Simulation summary

Q: What does DFT (r2SCAN) give for Pd5InAs (P4/mmm)?
A: The volume is 16.2 Å³/atom.

Q: What does DFT (r2SCAN) give for Pt₃CuAs₈ (R3̄)?
A: The volume is 18.0 Å³/atom.

Task: estimate the DFT (r2SCAN) result for Tl2Ba2AgO6 (C2/m).
Answer: volume 17.4 Å³/atom

Task: estimate the DFT (r2SCAN) result for Hf2NbPd (P4/mmm).
Answer: volume 18.8 Å³/atom

Q: What does DFT (r2SCAN) give for Nb₆PtAu (Pm3̄)?
A: The volume is 17.5 Å³/atom.

Task: estimate the DFT (r2SCAN) result for CaCo₂Ge₂ (P4/nmm).
Answer: volume 16.1 Å³/atom

Q: What does DFT (r2SCAN) give for Sr4Pd2Al3 (C2/m)?
A: The volume is 28.4 Å³/atom.

Task: estimate the DFT (r2SCAN) result for Sc₃Cu₂Ga₃ (Cmcm).
Answer: volume 17.3 Å³/atom